Calculated properties

LiPt (P-6m2) by DFT (PBE) → resistivity times mean free path, ρλ (in the basal plane) 7.289 10⁻¹⁶ Ω m², resistivity times mean free path, ρλ (along c) 31.83 10⁻¹⁶ Ω m²
NiAs-type PtSb (P63/mmc) by DFT (PBE) → resistivity times mean free path, ρλ (in the basal plane) 10.16 10⁻¹⁶ Ω m², resistivity times mean free path, ρλ (along c) 11.53 10⁻¹⁶ Ω m²
γ-AlTi by DFT (PBE) → resistivity times mean free path, ρλ (in the basal plane) 8.344 10⁻¹⁶ Ω m², resistivity times mean free path, ρλ (along c) 10.56 10⁻¹⁶ Ω m²
L10 NiCu (P4/mmm) by DFT (PBE) → resistivity times mean free path, ρλ (in the basal plane) 6.031 10⁻¹⁶ Ω m², resistivity times mean free path, ρλ (along c) 9.193 10⁻¹⁶ Ω m², Poisson's ratio (Hill average) 0.335, longitudinal speed of sound in a polycrystal 5.301 km/s, transverse speed of sound in a polycrystal 2.639 km/s, elastic Debye temperature 392.2 K
MoRu (P-6m2, no. 187) by DFT (PBEsol) → resistivity times mean free path, ρλ (in the basal plane) 5.351 10⁻¹⁶ Ω m², resistivity times mean free path, ρλ (along c) 7.250 10⁻¹⁶ Ω m²
ordered Ta0.5Nb0.5C (R-3m, no. 166) by DFT (PBE) → resistivity times mean free path, ρλ (in the basal plane) 7.517 10⁻¹⁶ Ω m², resistivity times mean free path, ρλ (along c) 8.967 10⁻¹⁶ Ω m²
LaHg2 (P6/mmm) by DFT (PBEsol) → resistivity times mean free path, ρλ (in the basal plane) 16.29 10⁻¹⁶ Ω m², resistivity times mean free path, ρλ (along c) 7.650 10⁻¹⁶ Ω m²
CPVW (R3m, no. 160) by DFT (PBE) → resistivity times mean free path, ρλ (in the basal plane) 10.95 10⁻¹⁶ Ω m², resistivity times mean free path, ρλ (along c) 18.35 10⁻¹⁶ Ω m²
LaSi2 (I4/mmm, no. 139) by DFT (PBEsol) → resistivity times mean free path, ρλ (in the basal plane) 17.46 10⁻¹⁶ Ω m², resistivity times mean free path, ρλ (along c) 11.56 10⁻¹⁶ Ω m²
hcp Tc by AM05 → resistivity times mean free path, ρλ (in the basal plane) 5.449 10⁻¹⁶ Ω m², resistivity times mean free path, ρλ (along c) 3.798 10⁻¹⁶ Ω m²
HfPtRuSi2 (I-4m2, no. 119) by DFT (PBE) → resistivity times mean free path, ρλ (in the basal plane) 16.44 10⁻¹⁶ Ω m², resistivity times mean free path, ρλ (along c) 9.702 10⁻¹⁶ Ω m², Poisson's ratio (Hill average) 0.310, longitudinal speed of sound in a polycrystal 5.279 km/s, transverse speed of sound in a polycrystal 2.769 km/s, elastic Debye temperature 368.8 K
In (I4/mmm), at 4 GPa by WC (remark: doubtful: it relaxed to a cell whose proportions differ from the given one's by over 8%) → resistivity times mean free path, ρλ (in the basal plane) 6.861 10⁻¹⁶ Ω m², resistivity times mean free path, ρλ (along c) 6.295 10⁻¹⁶ Ω m²
Co2CuAl2 (I4/mmm) by DFT (PBEsol) → resistivity times mean free path, ρλ (in the basal plane) 9.399 10⁻¹⁶ Ω m², resistivity times mean free path, ρλ (along c) 15.36 10⁻¹⁶ Ω m²
RuIrCuNi (P4mm), on the lattice of RuIrCuAl by DFT (PBEsol) → resistivity times mean free path, ρλ (in the basal plane) 6.109 10⁻¹⁶ Ω m², resistivity times mean free path, ρλ (along c) 14.12 10⁻¹⁶ Ω m²
L1₁-ordered CuPt by DFT (PBEsol) → resistivity times mean free path, ρλ (in the basal plane) 6.521 10⁻¹⁶ Ω m², resistivity times mean free path, ρλ (along c) 14.54 10⁻¹⁶ Ω m²
C3Hf2Ta (P-3m1, no. 164) by DFT (PBEsol) → resistivity times mean free path, ρλ (in the basal plane) 13.39 10⁻¹⁶ Ω m², resistivity times mean free path, ρλ (along c) 13.72 10⁻¹⁶ Ω m², Poisson's ratio (Hill average) 0.200, longitudinal speed of sound in a polycrystal 6.496 km/s, transverse speed of sound in a polycrystal 3.979 km/s, elastic Debye temperature 575.3 K
hcp Zn (P6_3/mmc, no. 194) by DFT (PBE) → resistivity times mean free path, ρλ (in the basal plane) 8.826 10⁻¹⁶ Ω m², resistivity times mean free path, ρλ (along c) 6.366 10⁻¹⁶ Ω m²
Cu3Pt (R-3m, no. 166), on the lattice of CoCu3 by DFT (PBEsol) → resistivity times mean free path, ρλ (in the basal plane) 6.512 10⁻¹⁶ Ω m², resistivity times mean free path, ρλ (along c) 9.891 10⁻¹⁶ Ω m²
AlCu (P4/nmm, no. 129), on the lattice of NiCu by DFT (PBE) → resistivity times mean free path, ρλ (in the basal plane) 6.004 10⁻¹⁶ Ω m², resistivity times mean free path, ρλ (along c) 9.901 10⁻¹⁶ Ω m²
alpha-Ti by LDA (VWN) → resistivity times mean free path, ρλ (in the basal plane) 12.25 10⁻¹⁶ Ω m², resistivity times mean free path, ρλ (along c) 9.684 10⁻¹⁶ Ω m²
AlCoNiTa (P4mm, no. 99) by DFT (PBE) → resistivity times mean free path, ρλ (in the basal plane) 7.233 10⁻¹⁶ Ω m², resistivity times mean free path, ρλ (along c) 19.04 10⁻¹⁶ Ω m²
AgAlCu (P3m1, no. 156) by DFT (PBEsol) → resistivity times mean free path, ρλ (in the basal plane) 9.131 10⁻¹⁶ Ω m², resistivity times mean free path, ρλ (along c) 9.113 10⁻¹⁶ Ω m²
CoFe2Pd (P-6m2, no. 187), on the lattice of MnFe2Co by DFT (PBE) → resistivity times mean free path, ρλ (in the basal plane) 4.599 10⁻¹⁶ Ω m², resistivity times mean free path, ρλ (along c) 9.328 10⁻¹⁶ Ω m²
C2TaV (P-6m2, no. 187) by DFT (PBE) → resistivity times mean free path, ρλ (in the basal plane) 11.34 10⁻¹⁶ Ω m², resistivity times mean free path, ρλ (along c) 5.906 10⁻¹⁶ Ω m²
D022 Al3Hf by DFT (PBE) → resistivity times mean free path, ρλ (in the basal plane) 15.15 10⁻¹⁶ Ω m², resistivity times mean free path, ρλ (along c) 15.86 10⁻¹⁶ Ω m²
hexagonal B2V by DFT (PBE) → resistivity times mean free path, ρλ (in the basal plane) 7.802 10⁻¹⁶ Ω m², resistivity times mean free path, ρλ (along c) 6.298 10⁻¹⁶ Ω m²
CCrNNb (P3m1, no. 156) by DFT (PBE) → resistivity times mean free path, ρλ (in the basal plane) 10.94 10⁻¹⁶ Ω m², resistivity times mean free path, ρλ (along c) 19.79 10⁻¹⁶ Ω m²
SiW (P-6m2, no. 187) by r2SCAN meta-GGA → resistivity times mean free path, ρλ (in the basal plane) 22.36 10⁻¹⁶ Ω m², resistivity times mean free path, ρλ (along c) 14.38 10⁻¹⁶ Ω m²
AgLi2 (P6/mmm, no. 191) by WC → resistivity times mean free path, ρλ (in the basal plane) 10.82 10⁻¹⁶ Ω m², resistivity times mean free path, ρλ (along c) 8.896 10⁻¹⁶ Ω m²
NNbTa (P3m1, no. 156) by DFT (PBE) → resistivity times mean free path, ρλ (in the basal plane) 10.75 10⁻¹⁶ Ω m², Poisson's ratio (Hill average) 0.294, longitudinal speed of sound in a polycrystal 5.948 km/s, transverse speed of sound in a polycrystal 3.214 km/s, elastic Debye temperature 446.6 K
CNTiV (R3m, no. 160) by DFT (PBEsol) → resistivity times mean free path, ρλ (in the basal plane) 8.103 10⁻¹⁶ Ω m², resistivity times mean free path, ρλ (along c) 13.81 10⁻¹⁶ Ω m²
ordered Ta0.5Nb0.5B (R-3m, no. 166), on the lattice of TaNbC2 by DFT (PBE) → resistivity times mean free path, ρλ (in the basal plane) 17.57 10⁻¹⁶ Ω m², resistivity times mean free path, ρλ (along c) 17.75 10⁻¹⁶ Ω m²